reduced-density amorphous InGaZnO$_{4}$ (ρ = 4.75 g cm⁻³), O atom (of a hydroxyl; neighbours Zn at 1.90 Å (which has 4 O), In at 2.12 Å (5 O); H at 0.992 Å; 0.99 Å from the defect) at interstitial H (charge -1; as a hydroxyl; nearest metals Zn at 2.5 Å, In at 2.7 Å, In at 2.7 Å, Ga at 2.9 Å and Ga at 3.6 Å) by HSE06 ΔSCF on r2SCAN geometries (remark: a learned potential made the glass; it may ionize in a larger cell; metals trap two of the electrons, and in HSE06 such forms are almost never as stable as charge +1; without the cell's charged background, about 0.2 eV higher per unit of positive charge) => O 1s XPS binding energy shift vs. the mean over O atoms in the defect-free film 0.60 eV
amorphous InZnO_x (In/Zn = 1/3), O atom (of a hydroxyl; neighbours Zn at 1.98 Å (which has 4 O), Zn at 2.05 Å (4 O), Zn at 2.21 Å (4 O); H at 0.969 Å; 0.97 Å from the defect) at interstitial H (charge +1; as a hydroxyl; nearest metals Zn at 2.4 Å, Zn at 2.4 Å, Zn at 2.5 Å, Zn at 2.9 Å and Zn at 2.9 Å) by HSE06 ΔSCF on r2SCAN geometries (remark: a learned potential made the glass; without the cell's charged background, about 0.2 eV higher per unit of positive charge) => O 1s XPS binding energy shift vs. the mean over O atoms in the defect-free film 2.14 eV
α-quartz SiO2 in P3221, Ga on Si's site, charge -1, atom: O with 1 Si at 1.58 Å and 1 Ga at 1.82 Å, 1.8 Å from the defect by r2SCAN ΔSCF (remark: such values missed their lab check) => O 1s XPS chemical shift relative to the defect-free host -2.35 eV, O 1s BE shift due to initial-state effects, relative to the perfect lattice -1.94 eV, ΔE$_{B}$(O 1s) due to final-state effects (vs. the pristine host) -0.41 eV
hydroxylated monoclinic HfO$_{2}$($\bar{1}$11) surface (2.3 terminal OH/nm², 2.3 bridging OH/nm²), O atom (bonded to C, and to Hf of the surface; O-C 1.17 Å, O-surface Hf 2.52 Å; one of 2 alike) of intact adsorbed Mo(CO)6, surface coverage 0.76 nm⁻² by r2SCAN ΔSCF on r2SCAN+rVV10 geometries (remark: not checked against measurements; a bond of the surface opens) => core-level O 1s binding-energy shift (relative to O bonded to C in gaseous hexacarbonylmolybdenum) -1.58 eV, initial-state part of the O 1s shift (relative to O bonded to C in gaseous hexacarbonylmolybdenum) -0.32 eV, final-state (screening) part of the O 1s shift (relative to O bonded to C in gaseous hexacarbonylmolybdenum) -1.26 eV